Y2PtCu3 in Pmm2 was studied in DFT (r2SCAN), where its elastic constant (C44) equals 10.9 GPa, its elastic constant (C55) equals 25.2 GPa and its elastic constant (C66) equals 26.1 GPa.

Within r2SCAN+U, buetschliite-type K₂Mn(SeO₃)₂ is found to have a nearest neighbours (Se–O) of 1.70 Å, a nearest neighbours (Mn–O) of 2.22 Å and a nearest neighbours (K–O) of 2.79 Å.